First-principles data

compound	system	functional	remark	d(O_ads–Ru_surf), shortest [Å]	length of the O–C bond in the adsorbed state [Å]	length of the C–H bond in the adsorbed state [Å]
HCOO on CO-precovered Ru(10-15) (8.9 CO/nm²)	cell cross-section 1.35 nm^2	rev-vdW-DF2	the search may have missed a lower arrangement of the layer	2.12	1.27	1.11